α-quartz SiO$_2$(10-10) at 7.6 vicinal silanol groups/nm², etch step (*O)3SiF + HF(g) → (*O)2SiF2 + *OH (HF breaking the Si-O back bond), cell area 1.31 nm² | transition-state theory on HSE06-D3(BJ)//r2SCAN+rVV10 (remark: r2SCAN+rVV10 missed its lab check on barriers; a lower path may exist) | log10 of the rate of crossing the barrier in s⁻¹ (from the gas at 1 Torr, per free site, 250 °C): -10.0 | log10 of the rate of crossing the barrier in s⁻¹ (from the gas at 1 Torr, per free site, 600 °C): -5.1 | log10 of the rate constant of crossing the barrier in s⁻¹ (from the adsorbed state, 25 °C): -19.0 | log10 of the rate constant of crossing the barrier in s⁻¹ (from the adsorbed state, 250 °C): -5.6 | log10 of the rate constant of crossing the barrier in s⁻¹ (from the adsorbed state, 600 °C): 1.5